Computed values

Calculations on a Ga atom (bonded to 4 O; 2.36 Å from the defect) at an O vacancy holding two H (charge 0; as two H on metals; the missing O was bonded to 1 In and 2 Ga; nearest metals Ga at 1.6 Å, Ga at 2.1 Å, In at 2.4 Å, Ga at 3.2 Å and Ga at 3.6 Å) in a-InGaO (In:Ga = 1:5) with LAK on r²SCAN geometries (remark: such values missed their lab check; a learned potential made the glass) yield a quadrupole coupling C_Q of ⁷¹Ga of -17.5 MHz.